Computed values

According to HSE06, Ba4SeTe3 in Cmmm has a volume of 42 Å³/atom.

According to PBEsol, Sc2CdS4 thiospinel has a volume of 22 Å³/atom.

At the r2SCAN level, BaCaAl4Se4Te4 in C222 shows a volume of 31 Å³/atom.

According to PET-OMAD-S (machine-learned potential), La4PdPSeS in P2/m has a volume of 26 Å³/atom.

At the SevenNet-0 (machine-learned potential) level, Sc6PtS2 in P-62m shows a volume of 19 Å³/atom.

At the MACE-MPA-0 (machine-learned potential) level, the Pt-Rh-Al compound PtRh3Al4 in Im-3m shows a volume of 14 Å³/atom.

At the BEEF-vdW level, Mg2Zr2PdPt3 in Imm2 shows a volume of 18 Å³/atom.

According to SevenNet-l3i5 (machine-learned potential), the Mg-Ce-Pt-Ni compound Mg4Ce2PtNi in Pm has a volume of 22 Å³/atom.

According to PBEsol, CdZn3S4 (cadmium zinc sulfide) in R3m has a volume of 21 Å³/atom.

According to PBEsol, ScCu2Ag3 in Imm2 has a volume of 16 Å³/atom.

According to EAM (force field), TiMo5PtAl in Pmm2 has a volume of 16 Å³/atom.

At the r²SCAN+D3(BJ) level, Zr2Ti2SeS7 in Cm shows a volume of 21 Å³/atom.

At the MACE-MPA-0 (machine-learned potential) level, YLu7N4Bi4 in I-42m shows a volume of 22 Å³/atom.

At the MACE-MPA-0 (machine-learned potential) level, IrPt3Sb8 (iridium platinum antimonide) in R-3 shows a volume of 23 Å³/atom.

According to PBEsol, the Fe-Ni-Pt compound FeNi5Pt in Imm2 has a volume of 11 Å³/atom.

At the r2SCAN level, Nb5VMo6Si4 (niobium vanadium molybdenum silicide) in C2 shows a volume of 15 Å³/atom.